Computed values

compound, symmetry, theory, root-mean-square Fermi velocity [10⁵ m/s]
I1 Mo2, P3̄m1, r2SCAN meta-GGA, 6.30